First-principles data

Ni3C (R-3c, no. 167), -1% uniaxial strain along [11-20] / PBEsol / lowest optical phonon frequency at Γ (imaginary shown as negative) 136.0 cm⁻¹
Ta2VMo3 (P4/mmm, no. 123) / PET-OMat-S (machine-learned potential) / lowest optical phonon frequency at Γ (imaginary shown as negative) 62.96 cm⁻¹
ScHfSbO6 (P312, no. 149) / PBEsol / lowest optical phonon frequency at Γ (imaginary shown as negative) 65.03 cm⁻¹ / average high-frequency dielectric constant 4.663 / orientationally averaged refractive index in the long-wavelength limit 2.159 / birefringence Δn (n_e − n_o) -0.175
CaIn2TiO6 (R3, no. 146), at 3 GPa / PBEsol / lowest optical phonon frequency at Γ (imaginary shown as negative) 127.1 cm⁻¹ / average high-frequency dielectric constant 5.032 / orientationally averaged refractive index in the long-wavelength limit 2.243 / birefringence Δn (n_e − n_o) -0.092
AgCuGa2Se4 (I-4, no. 82), at 4 GPa / PBEsol / lowest optical phonon frequency at Γ (imaginary shown as negative) 30.56 cm⁻¹
Ta3W2Mo (P3m1, no. 156) / PBEsol / lowest optical phonon frequency at Γ (imaginary shown as negative) 136.8 cm⁻¹ / phonon resistivity ρ_ph perpendicular to c at T = 300 K 6.576 uOhm cm / phonon resistivity ρ_ph parallel to c at T = 300 K 7.514 uOhm cm / λ_e-ph 0.359 / electronic mean free path at T = 300 K 11.68 nm
ordered Mg0.5Hg0.5O (R-3m, no. 166), at 4 GPa / r2SCAN / lowest optical phonon frequency at Γ (imaginary shown as negative) 127.9 cm⁻¹
Ca2SnO4 (Pbam, no. 55) / r2SCAN / lowest optical phonon frequency at Γ (imaginary shown as negative) 107.2 cm⁻¹
W5Mo4 (I4/mmm), at 10 GPa / EAM (force field) / lowest optical phonon frequency at Γ (imaginary shown as negative) 117.6 cm⁻¹
Fr2Cs3NaH6 (Cm, no. 8) / HSE06 / lowest optical phonon frequency at Γ (imaginary shown as negative) -123.4 cm⁻¹
MgZnS2 (I-42d), +2% uniaxial strain along [110] / PBEsol / lowest optical phonon frequency at Γ (imaginary shown as negative) 98.52 cm⁻¹
LuAuSSe (R-3m, no. 166), on the lattice of LuAgSSe / PBEsol / lowest optical phonon frequency at Γ (imaginary shown as negative) -73.69 cm⁻¹